Calculated properties

## hydroxylated wurtzite ZnO(0001), with 5.6 bridging OH per nm², reaction O-H* + O-GaEt2* → (O)2GaEt* + C2H6 (later ligand exchange; following O-H* + GaEt3 → O-GaEt2* + C2H6; the grafted Ga is bonded to one O and one OH of the surface), 1.08 nm² cell
RPBE//r2SCAN+rVV10 results
remark: not checked against measurements; the polar slab has an unscreened field
reaction energy including product desorption, at the best site found: -0.34 eV